* defect complex V_O + 2 F near the heterointerface of an amorphous HfO$_{2}$ film on amorphous InGaZn$_{4}$O$_{7}$, in the amorphous InGaZn$_{4}$O$_{7}$, 0.9 Å away from interface 2: DFT-r2SCAN (remark: one site in one model; a nearby site is lower; a lower state of another sort isn't counted; a lower structure may be missing; not checked against measurements) binding energy (positive if bound) relative to 2 separate atoms of interstitial F 6.1 Å into the amorphous InGaZn4O7 (Fermi level at the VBM of amorphous InGaZn4O7) 3.99 eV